[PBEsol ΔSCF on r²SCAN+rVV10 geometries] clean, distorted cubic TaN(100) surface, surface Ta atom (bonded to 5 N, and to Cl of the adsorbate; 0.6 Å below the adsorbate-free surface's top heavy atom; one of 3 alike) beside intact adsorbed SiHCl3, surface coverage 0.65 nm⁻² (remark: its lab check passed, but had no case like this; the thin slab distorts; the surface is metastable, as it has a lower form; partly dissociated, with a bond stretched by over 18%; the slab is probably too thin, so it may be 0.4 eV off; at best metastable, as a reacted form is lower): core-level Ta 4f7/2 binding-energy shift (relative to the substrate's own line) = -0.07 eV